| Formula | Space group | Theory | Result |
|---|---|---|---|
| Sc₄BiSe₂ | Cmcm, No. 63 | DFT (r2SCAN) | shear modulus 33.7 GPa; Young's modulus 88.3 GPa; Poisson ratio 0.31; density 5.71 g/cm³; hydrostatic bulk modulus 77.8 GPa; universal anisotropy index 0.74 |
| Sr₂Pt₃In₄ | P6̄2m, No. 189 | DFT (r2SCAN) | mean Bader basin volume (Sr) 19.0 Å³; mean Bader basin volume (Pt) 29.6 Å³; mean Bader basin volume (In) 21.6 Å³ |
| PbPtTiO₆ | P3̄1c, No. 163 | DFT (r2SCAN) | nearest neighbours (Ti–O) 1.96 Å; nearest neighbours (Pt–O) 2.00 Å; nearest neighbours (Pb–O) 2.21 Å |
| CeSc₃(BO₃)₄ | R32, No. 155 | r2SCAN+U shifted to the HSE06 gap | onset of direct absorption at 1 per μm 5.91 eV; calculated onset above band gap 1.13 eV; onset of direct absorption at 10 per μm 8.04 eV; direct absorption at 589 nm 0.00 per μm; efficiency of an ideal solar cell 0.5 μm thick by direct absorption 0.0 % |
| Rb₃TlBi₂Se₆ | C2/m, No. 12 | r2SCAN+rVV10 | formation energy -0.84 eV per atom |
| NaCuHfS₃ | P2₁/m, No. 11 | r2SCAN shifted to the HSE06 gap | calculated onset above band gap 0.96 eV; onset of direct absorption at 10 per μm 3.17 eV; direct absorption at 589 nm 0.81 per μm; efficiency of an ideal solar cell 0.5 μm thick by direct absorption 14.8 % |
| EuAl₃AmO₇ | Cmm2, No. 35 | DFT (r2SCAN) | formation energy -3.32 eV per atom |
| C10H14Br2ClN | P-1 | r2SCAN+rVV10 | distance to the next valence band 0.03 eV |
| Ir2InGa | P4/mmm | DFT (r2SCAN) | states at the Fermi level per eV per atom of its element (Ir 5d) 0.38; states at the Fermi level per eV per atom of its element (In 5s) 0.014; states at the Fermi level per eV per atom of its element (In 5p) 0.12; states at the Fermi level per eV per atom of its element (Ga 4s) 0.016; states at the Fermi level per eV per atom of its element (Ga 4p) 0.10 |
| CuAuSn₆ | C2/m, No. 12 | DFT (r2SCAN) | states at the Fermi level per eV per atom of its element (Cu 3d) 0.051; states at the Fermi level per eV per atom of its element (Au 5d) 0.045; states at the Fermi level per eV per atom of its element (Sn 5s) 0.054; states at the Fermi level per eV per atom of its element (Sn 5p) 0.51 |
| LaAgGa | C2/m | DFT (r2SCAN) | electrons per atom (filled shells, Ga 4s) 1.2; band centre from the Fermi level (filled shells, Ga 4s) -6.24 eV; electrons per atom (filled shells, Ga 4p) 2.3; band centre from the Fermi level (filled shells, Ga 4p) -1.91 eV |
| Cd3PuO6 | P-1 | r2SCAN+U | net magnetic moment 0.00 μB per atom |